Compound  Space group  Functional  Result  lab value
Cu2NiWO5  C2  r2SCAN+U  theoretical minimum direct band gap 1.37 eV  -
BeCN2  #122  DFT-HSE06  theoretical minimum direct band gap 5.82 eV  -
RhNbO4  P-421m  DFT-HSE06  theoretical minimum direct band gap 2.86 eV; theoretical band-gap energy (incl. SOC) 2.71 eV  -
Na2SrGe  #225  r2SCANh  theoretical minimum direct band gap 0.67 eV; D_calc 3.35 g/cm3; decomposition energy ΔE_d (compound minus competing phases) 175 meV/atom  -
CrP2O6  I4/mmm  r2SCAN+U+rVV10  theoretical minimum direct band gap 3.84 eV  -
Bi2FeMoO7  #9  DFT-HSE06  theoretical minimum direct band gap 1.44 eV  -
BaInGaO4  #82  r2SCANh  theoretical minimum direct band gap 3.70 eV; theoretical band-gap energy (incl. SOC) 3.70 eV; D_calc 5.30 g/cm3; decomposition energy ΔE_d (compound minus competing phases) 165 meV/atom  -
Ba2Ni2O5  #155  DFT-HSE06  theoretical minimum direct band gap 3.39 eV; D_calc 4.68 g/cm3; decomposition energy ΔE_d (compound minus competing phases) 69 meV/atom  -
Zn2Sb2S5  #15  r2SCAN+rVV10  theoretical minimum direct band gap 1.24 eV  -
K8MnGa4Al3O16(OH)4  #1  DFT-HSE06  theoretical minimum direct band gap 1.67 eV; theoretical band-gap energy (incl. SOC) 1.58 eV  -
RbKS2  P-62m  DFT-HSE06  theoretical minimum direct band gap 2.93 eV; theoretical band-gap energy (incl. SOC) 2.56 eV  -
YMn2Cm2O4NCl2  #115  DFT-HSE06  theoretical minimum direct band gap 2.40 eV  -
Mg2ZnTe3  #36  DFT-HSE06  theoretical minimum direct band gap 2.96 eV  -
Ca3ScAlSb4  #9  DFT-r2SCAN  theoretical minimum direct band gap 0.34 eV  -
Cs3Au3Bi2  Ibam  DFT-HSE06  theoretical minimum direct band gap 1.63 eV; theoretical band-gap energy (incl. SOC) 1.47 eV  -
ScAl3O6  #206  DFT-r2SCAN  theoretical minimum direct band gap 5.12 eV  -
CuTaF8  P2/c  r2SCAN+rVV10  theoretical minimum direct band gap 1.76 eV  -
tricalcium diborate (Ca3(BO3)2)  #167  PBE0  theoretical minimum direct band gap 7.41 eV; D_calc 3.09 g/cm3; decomposition energy ΔE_d (compound minus competing phases) -43 meV/atom  density 3.11 g/cm³ (takedaite, calculated from cell, X-ray)
Li6LaAs3  #186  DFT-HSE06  theoretical minimum direct band gap 1.36 eV; theoretical band-gap energy (incl. SOC) 0.66 eV  -
Fr4SnTe4  P-43m  DFT-HSE06  theoretical minimum direct band gap 2.12 eV  -
Cu2ZnO2  #19  DFT-HSE06  theoretical minimum direct band gap 2.15 eV  -
Li3B4O6N  Cc  DFT-HSE06  theoretical minimum direct band gap 9.50 eV  -
CuMgMnGaO4  #82  HSEsol  theoretical minimum direct band gap 1.17 eV; D_calc 4.84 g/cm3; decomposition energy ΔE_d (compound minus competing phases) 158 meV/atom  -
ZrMoO5  P21/c  DFT-r2SCAN  theoretical minimum direct band gap 3.26 eV  -